Computed values

## scandium trialuminide [Pm-3m], L12, [111] uniaxial compression, all other stresses zero
r2SCAN meta-GGA results
remark: past the first instability in r2SCAN
shortest Al-Sc distance (among the unstrained crystal's neighbours, at the highest stress): 2.63 Å
longest Al-Sc distance (among the unstrained crystal's neighbours, at the highest stress): 3.12 Å
shortest Al-Al distance (among the unstrained crystal's neighbours, at the highest stress): 2.63 Å
longest Al-Al distance (among the unstrained crystal's neighbours, at the highest stress): 3.12 Å